Calculated properties

fluorite CaF2, As-on-F substitution (As_{F})
functional: HSE06
remark: a lower state may be missing; a charge may not be stable; an unsure finite-size correction; the carriers may be the host's own; the host's gap may be too narrow
(6+/4+) charge transition level above the VBM: 0.19 eV
(6+/4+) charge transition level below the CBM: 9.25 eV

titanium-doped Hf0.5Zr0.5O2 in the polar Pca2_1 phase, Ti on 6.25% of cation sites, (001) film, +1% biaxial strain, Hf15Zr15Ti2O64 SQS cell, homogeneous polarization switching with polar and spacer layers interchanged
functional: LDA
remark: the same calculation in r2SCAN+rVV10 missed its lab check; real films switch at far lower fields
theoretical intrinsic coercivity from the steepest slope of the polarization-reversal path, forward: 25.5 MV/cm
Ec (intrinsic, max. path slope, backward): 25.1 MV/cm

reaction CHCHC* → CHC* + CH* on Si/Ti-terminated C54-TiSi2(131) (axes a < b < c)
functional: harmonic transition-state theory on rev-vdW-DF2
remark: this method missed its lab check on barriers
log10(kf/s⁻¹) at 200 °C: 1.4
log10(kf/s⁻¹) at 300 °C: 3.5
log10(kf/s⁻¹) at 400 °C: 4.9
log10(k_rev/s⁻¹) at 300 °C, per site at unit coverages: 4.0

peroxide-type STH defect (q = +2) in a-InGaZnO (In/Ga/Zn = 1/2/1), in a few-Å radius around an O site at the VB edge, original nearest neighbors Zn 1.89 Å, Zn 1.92 Å, Zn 1.94 Å
functional: HSE06
remark: a learned potential made the glass; not checked against measurements, and a related check on crystals missed; a single hole may be bound too weakly; one site in one model; includes a lasting rearrangement of the glass
(2+/+) charge transition level below the CBM: 1.46 eV
(2+/+) charge transition level above the VBM: 1.36 eV

H⁻ formation from gaseous C6HF5 by electron-induced ion-pair dissociation, leaving C6F5⁺, parent molecule: pentafluorobenzene
functional: r²SCAN-D4//ωB97X-D3(BJ)
remark: not checked against measurements; a ground state's spin is unsure
0 K thermochemical limit for the reaction: 13.52 eV

Lu_ad on Lu/Si-terminated LuSi(001) (CrB type), unreconstructed surface
functional: PBEsol
remark: not checked against measurements; this ideal face wouldn't be stable in equilibrium
effective formation energy (stoichiometric bulk reference, 300 °C): 1.52 eV

gaseous SbF2Cl, name: chlorodifluoroantimony
functional: B2GP-PLYP-D3(BJ)//ωB97X-D3(BJ)
remark: not checked against measurements
VIE: 11.54 eV
adiabatic ionisation potential (AIP): 11.25 eV
vertical first electron affinity: 0.17 eV
EA_adiab: 1.41 eV
anion vertical detachment energy: 3.22 eV

reaction CHC* → CH* + C* on Ru(0001) precovered with 3.9 CO per nm², 1.02 nm² surface supercell
functional: harmonic transition-state theory on r²SCAN+rVV10//rev-vdW-DF2
remark: the same calculation in rev-vdW-DF2 missed its lab check on clean surfaces' barriers
log10(kf/s⁻¹) at 200 °C: 1.5
log10(kf/s⁻¹) at 300 °C: 3.5
log10(kf/s⁻¹) at 400 °C: 4.9
log10(k_rev/s⁻¹) at 300 °C, per site at unit coverages: 1.1